compound	space group	case	method	remark	result
Cr3PdN	Pm-3m	oxygen at the nitrogen position (O_N), 25% O doping	vdW-DF2	not the ground state; doubtful	mean density of states in a window of roughly ±0.4 eV centred on EF 1.261 states/eV per atom
Rh2B(010) surface	Pnma	5.7 Å thick	HISS+SOC	doubtful: it includes the strain energy of another functional's geometry	surface formation energy 1.96 J m-2
Pt3Te2	R32	-	r²SCAN+SOC	-	mean density of states in a window of roughly ±0.2 eV centred on EF 0.303 states/eV per atom
Sn2Zr3Se8(110) surface	C2/m	6.7 Å thick	HSE	-	surface formation energy 0.35 J m-2